First-principles data

r²SCAN predicts that an O atom (bonded to 1 In, 1 Ga and 2 Zn; 2.83 Å from the defect) at interstitial H (charge -1; as a hydroxyl; nearest metals Ga at 2.5 Å, In at 2.6 Å, In at 2.8 Å, In at 2.8 Å and In at 3.1 Å) in low-density amorphous InGaZnO₄ (5.24 g/cm³) (remark: not checked against measurements; a learned potential made the glass; metals trap two of the electrons, and in HSE06 such forms are almost never as stable as charge +1; without the cell's charged background, about 0.2 eV higher per unit of positive charge; with the core hole its sign may differ) has an initial-state O 1s binding-energy shift (relative to its element's mean in the defect-free film) of -0.09 eV and an initial-state O 1s binding-energy shift (relative to the same atom without the defect) of -0.31 eV.